DFT results

When rocksalt stannous telluride [Fm-3m, no. 225] is calculated with HSE06 with spin-orbit coupling where it matters, at 300 K, the hole density-of-states effective mass (HSE06) is 0.11 m0.

When Ti3TaO8 [P-4m2, no. 115] is calculated with DFT (r2SCAN), the density ρ is 5.27 g/cm^3, the E_hull (compound itself excluded from the hull) is 10 meV/atom, the E_coh per atom is 6.96 eV per atom and the DOS at E_F is 0.22 per eV per atom.

When Cu3CdFeGaTa2O12 [P-1, no. 2] (temperature: 300) is calculated with Boltzmann equation in PET-OMat, on a structure that the potential relaxed and DFT didn't, the relative weight of the Wigner coherence term in κ_lat at room temperature (BTE with an ML interatomic potential) is 27.47 %, the four-phonon scattering rate normalized to the total rate for heat-carrying phonons at room temperature (BTE with MLP force constants) is 15.7 %, the thermal-conductivity-weighted median phonon mean free path at room temperature from the BTE with a machine-learning interatomic potential is 3.6 nm, the lattice thermal conductivity κ_a at room temperature (Boltzmann transport, ML potential) is 2.29 W m⁻¹ K⁻¹, the κ_L along b at room temperature (BTE, MLIP) is 2.35 W m⁻¹ K⁻¹ and the c-axis phonon thermal conductivity κ_ph at room temperature (Boltzmann transport equation, MLFF) is 2.33 W m⁻¹ K⁻¹.

When yttrium oxide fluoride [C2/c, no. 15] (temperature: 300) is calculated with Boltzmann equation in PET-MAD, on a structure that the potential relaxed and DFT didn't, the average κ_L at room temperature (MLIP, BTE) is 2.64 W m⁻¹ K⁻¹, the κ_L along the highest-κ_L direction (BTE, MLIP, 300 K) is 2.75 W m⁻¹ K⁻¹, the LTC in the most thermally resistive direction at room temperature from the phonon Boltzmann equation with MLIP force constants is 2.53 W m⁻¹ K⁻¹, the highest-to-lowest directional ratio of lattice thermal conductivity κ_l at room temperature obtained by solving the BTE with a machine learning potential (MLP) is 1.09, the mean phonon thermal conductivity κ_ph at room temperature for isotopically pure material (Boltzmann transport, machine-learned force field) is 2.64 W m⁻¹ K⁻¹ and the mode-averaged relative phonon linewidth ⟨Γ/ω⟩ (MLFF + BTE, 300 K) is 3.01 %.

When the (121) surface of CaW4C4 [I4/m] is calculated with DFT-PBEsol, the surface energy γ is 2.21 J m-2.

We ran r²SCAN+rVV10 on beryllium selenate [I-4, no. 82] and found that its density ρ is 3.38 g/cm^3, its E_hull (compound itself excluded from the hull) is -57 meV/atom and its E_coh per atom is 4.46 eV per atom.

We ran Boltzmann equation in r²SCAN+rVV10, with Hg's mass set to 112.4 on Cs2HgCd4SnSe8 [C2/c, no. 15] (temperature: 300, mass of: Hg, mass: 112.4) and found that its Tr(κ_ph)/3 at room temperature from the phonon Boltzmann equation at the r2SCAN level, with one atomic species assigned a different mass is 0.28 W m⁻¹ K⁻¹, its lattice thermal conductivity along the most conductive direction at room temperature (BTE, r2SCAN, atomic mass of one element changed) is 0.30 W m⁻¹ K⁻¹, its smallest principal component of the lattice thermal conductivity tensor at room temperature from the Boltzmann transport equation with r²SCAN and a modified mass for one element is 0.23 W m⁻¹ K⁻¹, its ratio of maximum to minimum directional lattice thermal conductivity at room temperature from the Boltzmann transport equation with r2SCAN and an altered atomic mass for one element is 1.32, its direction-averaged κ_L at room temperature without isotope scattering (r2SCAN phonon BTE, modified atomic mass for one element) is 0.28 W m⁻¹ K⁻¹ and its average phonon linewidth-to-frequency ratio at room temperature from the r2SCAN Boltzmann transport equation with the mass of one element modified is 7.65 %.

We ran DFT (r2SCAN) on ZnGa2SnN4 [I-4, no. 82] and found that its κ_L along a at room temperature (BTE, r2SCAN) is 62.96 W m⁻¹ K⁻¹, its r2SCAN lattice thermal conductivity κ_L in the b direction at room temperature from the phonon Boltzmann equation is 62.96 W m⁻¹ K⁻¹, its κ_L along c at room temperature (r2SCAN-BTE) is 64.10 W m⁻¹ K⁻¹, its Λ_50 at room temperature (phonon BTE, r2SCAN) is 308.8 nm, its average lattice thermal conductivity κ_L at room temperature without isotope scattering (Boltzmann transport equation, r2SCAN) is 71.02 W m⁻¹ K⁻¹ and its four-phonon contribution to the total scattering rate of heat-carrying phonons at room temperature (BTE, r2SCAN) is 3.6 %.

When mercury(I) molybdate [C2/c, no. 15] is calculated with r²SCAN with independent particles and HSE06's gap, at long wavelengths, the Δn(ω→0) in the IPA is 0.513 and the independent-particle refractive index in the long-wavelength limit is 2.27.

We ran r²SCAN+rVV10 on CsSbTe4 [P-1, no. 2] (temperature: 300) and found that its κ_L along c at room temperature (r2SCAN-BTE) is 0.28 W m⁻¹ K⁻¹.

We ran phonons at Γ and the response to a field (r²SCAN+rVV10) on PdSiSe [Pca2_1, no. 29] (temperature: 900, bands: hse06, carriers: holes, doping: 19) and found that its ε_s (AMSET input) is 27.5 and its polar phonon effective energy ħω_eff is 36 meV.

When Cs4Sc2S5 [P-1, no. 2] is calculated with hybrid DFT (HSE06), the calculated min. direct gap is 3.46 eV.

When SrTaNbO4 [Pmc2_1, no. 26] is calculated with hybrid DFT (HSE06), the calculated band gap is 1.86 eV.

When a (001)-oriented surface of V3MoN4 [Fmm2, no. 42] is calculated with DFT (r2SCAN), the surface energy γ is 2.94 J m-2.

When TiGe2O6 [Pnnm] is calculated with hybrid DFT (HSE06), the calculated band gap is 3.05 eV.

When G-phase Ti6Ni16Ge7 is calculated with DFT (r2SCAN), the electron velocity at the Fermi level is 1.78 10⁵ m/s.

When Sb8O8BrCl3F4 [P1, no. 1] is calculated with r²SCAN+rVV10, the density ρ is 4.91 g/cm^3.

We ran DFT (r2SCAN) on Ba2VN3 [Cmce, no. 64] and found that its average volume per atom is 18.5 A^3/atom.

We ran DFT (r2SCAN) on ordered CaSnTe1.75Se0.25 [P4mm, no. 99] and found that its formation energy per atom is -1.11 eV per atom.

When SrHgB2O5 [P-1, no. 2] is calculated with DFT (r2SCAN), the density ρ is 5.26 g/cm^3, the E_hull (compound itself excluded from the hull) is 56 meV/atom and the E_coh per atom is 5.51 eV per atom.

We ran hybrid DFT (HSE06) on ordered Sr4BeGe0.5Si2.5B2O14 [P2, no. 3] and found that its calculated min. direct gap is 6.48 eV.

When SrLa2Al2O7 [I4mm] is calculated with hybrid DFT (HSE06), the net spin moment is 0.00 μB/atom.

We ran DFT (r2SCAN) on LiInSn2 [P4/mmm, no. 123] and found that its net spin moment is 0.00 μB/atom.

When ZnNi4O5 [I4/m, no. 87] is calculated with r²SCAN+U, the largest atomic magnetic moment is 1.66 μB, the magnetization is 0.00 T and the energy of the lowest non-ferromagnetic order relative to the ferromagnetic state is -91 meV per magnetic atom.

When MgCd4Te5 [I-4m2] is calculated with r²SCAN+rVV10, the density ρ is 5.37 g/cm^3, the E_hull (compound itself excluded from the hull) is 1 meV/atom and the E_coh per atom is 2.58 eV per atom.

When aluminum(III) oxide [Cmc2_1, no. 36] is calculated with a fit to the RPA's screening (on r²SCAN's bands), the inverse screening length μ is 1.34 Å⁻¹.

We ran derived from AMSET without the carriers' screening of phonons (r²SCAN's bands fitted to HSE06's, with spin-orbit coupling), and from the phonons' Boltzmann equation (r²SCAN+rVV10) on BiGeTe3 [R-3, no. 148] (temperature: 300) and found that its dimensionless figure of merit at 600 K, optimized over hole concentration, with the phonon thermal conductivity scaled from 300 K is 0.73.

When MnFeCo4AlSi [P4/mmm, no. 123] is calculated with DFT (r2SCAN), the formation energy per atom is -0.43 eV per atom.

We ran r²SCAN+rVV10 on BaSrAuAs [F-43m, no. 216] and found that its modulus of rigidity is 25 GPa and its modulus of elasticity in tension is 64 GPa.

We ran linear response in r²SCAN on Co3NiSi8 [Pm-3m] and found that its EPC constant λ is 0.30.

When C29H4 [P-3m1, no. 164] is calculated with hybrid DFT (HSE06), the calculated band gap is 0.00 eV.

When TlSbO2 [Pbcm, no. 57] is calculated with Meep, on r²SCAN with the gap of HSE06, the extinction ratio of the wire grid at 248 nm is 48.8 dB and the wire grid polarizer transmission (248 nm) is 42 %.